Formula  Space group  System  Method  Remark  Result
SnSeTe  -  sheet, +3.6% biaxial strain in its plane  GGA-PBEsol  doubtful  IP 5.33 eV
Co3PtSi4  R3, rhombohedral  +2% uniaxial strain along [0001], other dimensions held  GGA-PBE  doubtful  E_strained − E_unstrained 4.701 meV atom⁻¹
ordered Ge0.5Si0.5O2  P21/c, monoclinic  -0.5% uniaxial strain along [100]  GGA-PBE  -  mean atomic volume 8.8 Å³/atom
In4N3As  Amm2, orthorhombic  -2% biaxial strain in the (010) plane  PET-OMAD-S (machine-learned potential)  -  mean atomic volume 17.9 Å³/atom
MgInAlO4  Imma  -  BLYP  -  hole conductivity effective mass (directional harmonic mean) 1.526 m0
ordered ZnS0.5Se0.5  P-4m2, tetragonal  -1% biaxial strain in the (001) plane  HSE06@PBE  -  calculated minimum vertical band gap 2.516 eV
C15 CaNi2  Fd-3m  at 1.5 GPa  GGA-PBE  -  average DOS within approximately ±0.2 eV of the Fermi level 0.909 states/eV per atom
CsCl-type CoAl  -  +0.5% biaxial strain in the (110) plane  EAM (force field)  without LO-TO splitting  top zone-centre optical mode 374 cm-1